Computed values

NiS (No. 36) by GGA-PBEsol => crystal density 4.933 g/cm³, nearest-neighbor distance averaged over all atoms 2.151 angstrom, length of lattice vector a 3.398 angstrom, cell parameter along the b axis 5.918 angstrom, lattice constant c 6.077 angstrom, average distance from the Ni site to its 4 nearest neighbors 2.155 angstrom [lab value: NiS (phase not stated): density 5.5 g/cm³ (298 K, hexagonal)]